According to vdW-DF3-opt2, an AlIn2Sb3(010) slab in No. 44 (20.3 Å film) has an electron affinity (EA) of 4.24 eV.
At the rMS-RPBEl level, a (001) film of LiYbO2 (about 7 Å thick, with Y for the outermost Yb) (remark: 4f levels left out) shows an electron affinity (EA) of 1.08 eV.
At the HISS level, a free-standing 2D crystal of Sn4MoS10 in No. 12 (2 layers) (remark: doubtful) shows an electron affinity (EA) of 6.22 eV.
At the HSE level, a Zn4BeS5(100) slab in No. 119 (3.7 Å film) shows an electron affinity (EA) of 2.62 eV.